Computed values

According to HSE06 on r²SCAN geometries, a Zn atom (bonded to 4 O; to 5 O without the defect; 2.49 Å from the defect) at an O vacancy (charge 0; the missing O was bonded to 2 In, 1 Ga and 1 Zn; nearest metals Ga at 2.0 Å, Zn at 2.5 Å, In at 2.6 Å, In at 2.9 Å and Zn at 3.3 Å) in low-density amorphous InGaZnO₄ (4.75 g/cm³) (remark: such values missed their lab check; a learned potential made the glass; the sign means little, as η is near 1) has a quadrupole coupling C_Q of ⁶⁷Zn of -40.5 MHz.